Simulation summary

1. TiIn (Pmma, #51): PET-OMat-S (machine-learned potential) formation energy -0.10 eV per atom
2. Cu2HgSnS2Se2 (P1): GGA-PBEsol formation energy -0.28 eV per atom